DFT results

At the LAK on r2SCAN geometries level, an In atom (neighbours O at 2.01, 2.03, 2.12 and 2.12 Å; nearest metal In at 3.02 Å; 2.21 Å from the defect) at an O vacancy (charge +1; the missing O was bonded to 2 In and 1 Ga; nearest metals In at 2.1 Å, In at 2.2 Å, Ga at 3.0 Å, In at 3.2 Å and Ga at 3.5 Å) in amorphous InGaZnO4 (remark: not checked against measurements; a learned potential made the glass; it may ionize in a larger cell; the isotropic part lacks core polarization; this form is never the stable one in HSE06) shows an A_iso(¹¹⁵In) of 381 MHz, a principal value of A(¹¹⁵In) with the smallest magnitude of 360 MHz, a ¹¹⁵In A-tensor principal value (middle by absolute value) of 363 MHz and a largest-magnitude principal value of the ¹¹⁵In hyperfine tensor of 422 MHz.